Computed values

HfZrZnN in Amm2, 1 + 1 superlattice by r2SCAN -> mean distance from Hf to its 2 nearest neighbours 2.232 Å